Simulation summary

The (100) surface of SrTcO3 [C2/m] (12.2 Å film) was studied in MACE-MPA-0 (machine-learned potential), where its surface formation energy equals 0.58 J/m2. The (10-10) surface of W6Ag [R-3] (6.9 Å film) was studied in PBEsol, where its surface formation energy equals 2.84 J/m2. Within TM, the (001) face of tetragonal FeSi₂ [No. 123] (20.4-Å-thick slab) (remark: doubtful: it includes the strain energy of another functional's geometry) is found to have a surface formation energy of 2.43 J/m2. Within PET-OMAD-S (machine-learned potential), the (100) face of monoclinic Pd₄AuSn [No. 12] (16.7-Å-thick slab) is found to have a surface formation energy of 1.60 J/m2. Within SevenNet-0 (machine-learned potential), the (110) surface of Zr2TiNb2N5 [I4mm] (6.6 Å film) (remark: doubtful: the cell's symmetry or starting geometry may have kept it from a lower structure) is found to have a surface formation energy of 1.04 J/m2. Within HISS, the (100) face of orthorhombic CdHg₂SSe₂ [No. 36] (12.8-Å-thick slab) (remark: doubtful: it includes the strain energy of another functional's geometry) is found to have a surface formation energy of 0.18 J/m2. Within SevenNet-0 (machine-learned potential), the (101) face of tetragonal AuGaSe₂ [No. 84] (17.6-Å-thick slab) is found to have a surface formation energy of 0.13 J/m2. The (100) face of monoclinic TiSiNbGe₃ [No. 5] (4.3-Å-thick slab) was studied in PBEsol, where its surface formation energy equals 1.44 J/m2.